Simulation summary

Compound, Symmetry, System, Method, Remark, Result
gaseous GaMe2(dmae), -, name: (2-dimethylaminoethoxo)dimethylgallium, ωB97M-V//ωB97X-D3(BJ), not checked against measurements, IE_v 8.39 eV; adiabatic ionisation energy 7.98 eV
ZnInGaO4, R3m, "Y on In's site, ordered model, neutral, 1e20 defects/cm³, averaged over directions", r²SCAN + T-matrix and Boltzmann transport, "this method missed its lab check; the real, disordered material conducts heat much less well", "κ_L (300 K, boundary MFP 20 nm) 5.64 W/(m·K); κ_L (300 K, boundary MFP 100 nm) 10.1 W/(m·K); κ_L (300 K, boundary MFP 1000 nm) 17.2 W/(m·K)"
the second transition state in the aqueous oxidation of the Si-Si bond of SiH2(OH)-SiH2BH3⁻ (a cluster model of boron-doped silicon) by H2O2, -, "3 further explicit waters, etchant at 1 mol/L, multistep oxidation; at this point: Si-O forms, Si-Si breaks, O-O breaks and 3 H transfers", B3LYP-D4/C-PCM, -, Si-Si bond distance (bond to the leaving group) 2.422 Å; imaginary frequency magnitude 490 cm-1
gaseous MoH6, -, name: molybdenum hexahydride, ωB97M-V//ωB97X-D3(BJ), -, change in cation energy upon geometry optimization from the neutral structure (cation rearranges) -3.30 eV; energy of the optimised anion relative to the vertically formed anion -0.60 eV
Si(001) with an overlayer of SiO₂ (model 3), -, mean line of the regular Si atoms inside the amorphous SiO2 in a stack, PBEsol ΔSCF on HSE06 geometries, one small model of the interface; includes this model's interface dipole, "binding energy of the Si 2p core level from the top of the silicon valence band, calibrated using one experimental line 103.50 eV"
an adatom of H on free-standing monolayer WS2 (2H) under 4% biaxial tension, -, -, rev-vdW-DF2, depends on the cell's size; the same atoms are lower as another defect; not checked against measurements, binding energy of the free neutral atom to the sheet (positive if bound) 0.80 eV
amorphous In-Ga-Zn-O (In:Ga:Zn = 4:2:3), -, "Zn atom (bonded to 4 O; 3.99 Å from the defect) at an O vacancy holding one H (charge -1; as H on metal; the missing O was bonded to 2 In and 2 Ga; nearest metals In at 1.5 Å, Zn at 1.7 Å, In at 2.3 Å, Ga at 2.8 Å and Ga at 3.7 Å)", HSE06 on r²SCAN geometries, "such values missed their lab check; a learned potential made the glass; metals trap two of the electrons, and in HSE06 such forms are almost never as stable as charge +1", ⁶⁷Zn quadrupole coupling constant (C_Q) 24.9 MHz
gas-phase reaction Co(MeCp)(C4H6) → Co(MeCp) + butadiene, -, C4H6: butadiene, a collision-limit estimate on ωB97M-V//PBE0-D3(BJ), "not checked against measurements; unsure, as CCSD(T) disagrees", log10 of an upper bound on the high-pressure rate constant in s⁻¹ at 200 °C -4.2; log10 of an upper bound on the high-pressure rate constant in s⁻¹ at 300 °C 0.2; log10 of an upper bound on the high-pressure rate constant in s⁻¹ at 400 °C 3.2
gas-phase dissociative ionization e⁻ + AlMe(tBu) → AlMe + tBu⁺ + 2 e⁻, -, -, ωB97M-V//ωB97X-D3(BJ), not checked against measurements, "E_th (thermochemical, 0 K) 7.81 eV"
clean Ge(111)-(2×2) adatom reconstruction, -, "reaction BH3(g) → BH2* + H* (dissociative adsorption; BH2 goes to the Ge rest atom and H to the Ge adatom) at an adatom and the nearest rest atom (bare Ge and bare Ge), 1.66 nm² surface cell", rev-vdW-DF2//r²SCAN+rVV10, r2SCAN+rVV10 missed its lab check on barriers; other bonds change too, activation barrier relative to the adsorbed state 1.10 eV; relative energy of the transition state (zero = separated reactants) -0.02 eV; reverse activation barrier E_a(rev) 0.32 eV
S-substitutional Hf in freestanding ML 1T-HfS₂, -, -, r²SCAN+rVV10, not checked against measurements, formation energy when neutral (from hcp Hf and α-S) 5.59 eV; neutral defect formation energy (Hf-rich) 2.98 eV; neutral defect formation energy (S-rich) 10.80 eV
"initially bare anatase TiO2(101), after replacing 0.9 O per nm² by S", -, "reaction O(surface) + H2S(g) → S(surface) + H2O(g), 1.16 nm² surface cell", HSE06//r²SCAN+rVV10, not checked against measurements, average reaction energy from zero to this coverage 0.23 eV